DFT results

Within optB88-vdW//r²SCAN+rVV10, the reaction Ru(C6H6)(chd·H)* + H2 → RuH(C6H6)* + chd·H2 on amorphous TiO2 surface with an OH density of 4.1 nm⁻² and chemisorbed O-Ru(C6H6)(chd·H)* formed when Ru(C6H6)(chd) reacts at O-H* with H transferred to the chd ligand (1.46 nm² cell) (remark: not checked against measurements; one patch of a glass that a learned potential made) is found to have a reaction energy from the separated reactants to the adsorbed products of 0.40 eV, a reaction energy including product desorption, relative to the separated reactants of 1.10 eV and a desorption energy of the gaseous by-product of 0.70 eV.